Calculated properties

- orthorhombic ScGeSe3 (Cmc21, orthorhombic), biaxially strained by +1% in the (010) plane: HSE06 N(E) within ~0.2 eV of E_F 0.192 states/eV per atom